formula & case & theory & remark & result \\
\hline
pristine titanium (0001) substrate & surface Ti atom (bonded to 9 Ti, and to 3 C, O and Mo of the adsorbate; 0.1 Å above the adsorbate-free surface's top heavy atom) beside reacted Mo(CO)6 (split into C4MoO4 (on Ti), C (on Ti), O (on Ti) and CO (on Ti)), coverage 0.84 per nm² & r2SCAN ΔSCF on r2SCAN+rVV10 geometries & its lab check passed, but had no case like this; other products may be lower & Ti 2p3/2 core-level binding energy (CLBE, Fermi-level reference, aligned to one measured peak) 454.01 eV; Ti 2p3/2 relative binding energy (substrate line set to zero) 0.29 eV; ΔBE_initial(Ti 2p3/2) vs. substrate peak 0.02 eV; Ti 2p3/2 core-level shift from the substrate line (final-state part only) 0.27 eV \\
bare W(110) & Ti atom (in C4H12N2Ti; bonded to 2 N, and to 3 W of the surface) of the adsorbed product of the step Ti(NMe2)3* → Ti(NMe2)2* + NMe2* (earlier: Ti(NMe2)4 dissociates at its bond to NMe2), coverage 0.88 per nm² & r2SCAN ΔSCF on r2SCAN+rVV10 geometries & its lab check passed, but had no case like this; its calibration, in a metal, may not carry over; the product may have lower forms; less sure for a transition metal in a compound & Ti 2p3/2 core-level binding energy (CLBE, Fermi-level reference, aligned to one measured peak) 454.05 eV \\